First-principles data

With HSE06 without spin-orbit coupling, at 300 K, we obtain for BiAl27P26 (space group F-43m, cubic) (carriers: holes) a HSE06 hole DOS effective mass without spin-orbit coupling of 1.88 mₑ.